{"compound": "cubic BaZrO3(100) on top of cubic PbS(100), coincidence cell 3", "method": "r2SCAN+rVV10", "work of separation [J/m²]": 0.656, "shortest distance across [Å]": 2.64, "interface dipole [eV]": -0.462}
{"compound": "bcc Na(110) on top of cubic NbO(110), coincidence cell 3", "method": "r2SCAN+rVV10", "work of separation [J/m²]": 0.831, "shortest distance across [Å]": 2.27, "contact potential [eV]": 0.377}
{"compound": "Pm-3m SrTl(100) on P42/nmc ZrO2(001)", "method": "r2SCAN+rVV10", "remark": "this method failed a lab check: work of separation", "work of separation [J/m²]": 1.07}
{"compound": "cubic SnF3(100) on top of cubic PbSe(100)", "method": "r2SCAN+rVV10", "work of separation [J/m²]": 0.248, "shortest distance across [Å]": 2.66, "interface dipole [eV]": 0.128}
{"compound": "chalcopyrite AgAlTe2(101) on top of trigonal BaMg2P2(0001)", "method": "r2SCAN+rVV10", "work of separation [J/m²]": 0.662, "shortest distance across [Å]": 2.44, "interface dipole [eV]": 1.04}
{"compound": "Pm-3m Ti3AlC(110) on Pnnm RuAs2(010)", "method": "r2SCAN+rVV10", "remark": "this method failed a lab check: work of separation", "work of separation [J/m²]": 3.80}
{"compound": "P6/mmm LaZn5(10-10) on Pmmn Cu3Sn(001), fit 4", "method": "r2SCAN+rVV10", "work of separation [J/m²]": 2.23, "shortest distance across [Å]": 2.32, "contact potential [eV]": -0.604}
{"compound": "AlB2-type YSi2(11-20) on top of orthorhombic ZrPtGe(001)", "method": "r2SCAN+rVV10", "work of separation [J/m²]": 2.76, "shortest distance across [Å]": 2.30, "contact potential [eV]": -0.959}
{"compound": "tetragonal Sn(110) on top of fcc Pt(111)", "method": "r2SCAN+rVV10", "work of separation [J/m²]": 3.18, "shortest distance across [Å]": 2.57, "contact potential [eV]": -1.31}
{"compound": "P-3m1 MgBe2N2(0001) on R-3m Sb2Te2Se(0001)", "method": "r2SCAN+rVV10", "work of separation [J/m²]": 0.352, "shortest distance across [Å]": 3.01, "interface dipole [eV]": -0.265}
{"compound": "tetragonal CuInSe2(101) on top of tetragonal CuAlSe2(101)", "method": "r2SCAN+rVV10", "work of separation [J/m²]": 1.22, "shortest distance across [Å]": 2.38, "interface dipole [eV]": -0.187}
{"compound": "Fd-3m LaNi2(100) on Pnma Ni2Si(100)", "method": "r2SCAN+rVV10", "work of separation [J/m²]": 3.38, "shortest distance across [Å]": 2.20, "contact potential [eV]": -1.24}
{"compound": "P-6m2 TaN(10-10) on Cmmm Nb5B6(010)", "method": "r2SCAN+rVV10", "work of separation [J/m²]": 3.66, "shortest distance across [Å]": 2.04, "contact potential [eV]": 1.39}
{"compound": "hexagonal Ni3N(0001) on top of tetragonal Sr2TiO4(001)", "method": "r2SCAN+rVV10", "remark": "this method failed a lab check: work of separation", "work of separation [J/m²]": 1.23}
{"compound": "hexagonal Cr2AlC(0001) on top of orthorhombic SrH2(001)", "method": "r2SCAN+rVV10", "remark": "this method failed a lab check: work of separation", "work of separation [J/m²]": 1.76}
{"compound": "P63/mmc C(0001) on F-43m CdS(111)A, fit 2", "method": "r2SCAN+rVV10", "remark": "this method failed a lab check: work of separation", "work of separation [J/m²]": 0.361}